| compound | space group | method | remark | magnetization M [μB per atom] |
|---|---|---|---|---|
| Tl4Sm5 | P63/mcm | DFT-r2SCAN | 4f moments left out | 0.09 |
| SnBa2Sb3 | Pm | r2SCAN+rVV10 | - | 0.00 |
| In5CdO8 | F-43m | DFT-r2SCAN | - | 0.00 |
| Sc5Li3Te8 | R-3m | r2SCAN+rVV10 | - | 0.00 |
| PbTeO3 | P41 | DFT-r2SCAN | - | 0.00 |
| CdSr8Ba23O32 | P4/mmm | r2SCAN0 | - | 0.00 |
| Sn2Cu5S7 | C2 | DFT-r2SCAN | - | 0.00 |
| Hf15CuO32 | P1 | PBE0 | the magnetic order is undecided | 0.06 |
| Ag32TaSc31 | Im-3m | DFT-PBEsol | the magnetic order is undecided | 0.00 |
| calcite-type AlBO3 | R-3c | DFT-HSE06 | - | 0.00 |
| CuC3H2O4·H2O | Pmn21 | r2SCAN+U+rVV10 | the magnetic order is undecided | 0.08 |
| Ga2GeO5 | Pnnm | DFT-r2SCAN | - | 0.00 |